Task: estimate the RPBE//r2SCAN+rVV10 result for the etch step *MoCl3 + *Cl → MoCl4(g) (the Mo is an adatom, and takes Cl from the terrace) on Mo(110) with its terrace covered by 3.6 Cl per nm² (1.12 nm² cell) (remark: not checked against measurements; the open-shell product is less sure).
Answer: net reaction energy after product desorption 3.20 eV and energy to desorb the gaseous product from its lowest-energy adsorbed form found 3.46 eV

Task: estimate the optB88-vdW//rev-vdW-DF2 result for the reaction cyclo[C(C(C)(CH))CHCHCCHCH]* → CHCHC(C(C)(CH))CHCHC* on Ru(10-11) (remark: not checked against measurements).
Answer: Δ$_{r}$E for separately adsorbed species -0.27 eV